Q: What does r2SCAN+U give for NiSnTeO<sub>6</sub> (P-31c) (T = 600 K)?
A: The frequency below which heat is carried (50%) is 80 cm-1 and the frequency below which heat is carried (90%) is 193 cm-1.

Task: estimate the r²SCAN result for Ba<sub>3</sub>CaRhO<sub>6</sub> (R-3c).
Answer: vibrational free energy (50 K) 49 meV/atom, vibrational free energy (100 K) 46 meV/atom, vibrational free energy (200 K) 34 meV/atom, vibrational free energy (298 K) 12 meV/atom, vibrational free energy (600 K) -95 meV/atom and vibrational free energy (1000 K) -293 meV/atom

Q: What does r2SCAN+U give for MgNi<sub>2</sub>F<sub>6</sub> (P-31m)?
A: The mean phonon frequency (Mg) is 324 cm-1, the mean phonon frequency (Ni) is 240 cm-1 and the mean phonon frequency (F) is 319 cm-1.

Task: estimate the r²SCAN result for Cu<sub>2</sub>SiSe<sub>3</sub> (Cmc2<sub>1</sub>).
Answer: volume 20.7 Å³ per atom

Task: estimate the r2SCAN + SOC result for free carriers (electrons) in InRhO<sub>3</sub> perovskite (remark: The undoped crystal's own electrons and holes change the coefficient by 10 μV/K or more up to 10¹⁹ per cm³ at 900 K, and the second set's often at heavier doping and lower temperature too. Those values hang on the gap, and on giving electrons and holes the same relaxation time. r2SCAN usually makes a gap too narrow. HSE06 gives these bands a gap of 2.17 eV).
Answer: Seebeck coefficient at 300 K (doping 1e+18 per cm³) -471 μV/K, Seebeck coefficient at 300 K (doping 1e+19 per cm³) -295 μV/K, Seebeck coefficient at 300 K (doping 1e+20 per cm³) -201 μV/K and Seebeck coefficient at 300 K (doping 1e+21 per cm³) -109 μV/K

Task: estimate the HSE06 + SOC result for free carriers (electrons) in ordered BeSn<sub>0.5</sub>Si<sub>0.5</sub>As<sub>2</sub> (I-4).
Answer: Seebeck coefficient at 600 K (doping 1e+18 per cm³) -467 μV/K, Seebeck coefficient at 600 K (doping 1e+19 per cm³) -276 μV/K, Seebeck coefficient at 600 K (doping 1e+20 per cm³) -136 μV/K and Seebeck coefficient at 600 K (doping 1e+21 per cm³) -82 μV/K

Task: estimate the r2SCAN + SOC result for holes in orthorhombic CaTiO3 (Pnma).
Answer: Seebeck coefficient at 900 K (doping 1e+18 per cm³) 911 μV/K, Seebeck coefficient at 900 K (doping 1e+19 per cm³) 713 μV/K, Seebeck coefficient at 900 K (doping 1e+20 per cm³) 515 μV/K and Seebeck coefficient at 900 K (doping 1e+21 per cm³) 318 μV/K

Q: What does r²SCAN give for Sr<sub>2</sub>(SeO<sub>4</sub>)F<sub>2</sub> (C2/c) (remark: without LO-TO splitting)?
A: The top optical phonon is 890 cm⁻¹.

Task: estimate the r²SCAN result for Y<sub>2</sub>Pd<sub>2</sub>O<sub>5</sub> (P4<sub>2</sub>/m).
Answer: rms displacement along one axis at 0 K (Y) 0.037 Å, rms displacement along one axis at 0 K (Pd) 0.032 Å and rms displacement along one axis at 0 K (O) 0.054 Å

Task: estimate the PBEsol + SOC result for Ta2PdS6 (C2/m).
Answer: resistivity at 300 K 81.0 μΩ cm

Task: estimate the r²SCAN result for orthorhombic sodium tantalate (Pnma).
Answer: rms displacement along one axis at 298 K (Na) 0.117 Å, rms displacement along one axis at 298 K (Ta) 0.061 Å and rms displacement along one axis at 298 K (O) 0.085 Å

Q: What does r²SCAN give for barium vanadium sulfide (BaVS<sub>3</sub>) (Cc) (T = 300 K)?
A: The frequency below which heat is carried (50%) is 40 cm-1 and the frequency below which heat is carried (90%) is 255 cm-1.